Simulation summary

* monoclinic ordered Cs3.5K2.5InAs3 in Pm: PET-OMat-S (machine-learned potential) (remark: doubtful: the cell and its end members may not have kept one structure) energy relative to the composition-weighted average of Cs6InAs3 and K6InAs3 in their P21/m forms 12.41 meV/atom